Computed values

## Ta(NMe2)5 adsorbed on bare GaN(10-10), coverage 0.55 × 10¹⁴ cm⁻², molecular state
r2SCAN+rVV10 results
remark: at best metastable, as a reacted form is lower in r2SCAN+rVV10
shortest bond length between an Ta atom of the adsorbate and an N atom of the surface: 2.21 Å
shortest bond length between an N atom of the adsorbate and an Ga atom of the surface: 2.01 Å
maximum change in Ta–N bond length upon adsorption: 0.363 Å
maximum change in C–N bond length upon adsorption: 0.043 Å
maximum change in C–H bond length upon adsorption: 0.013 Å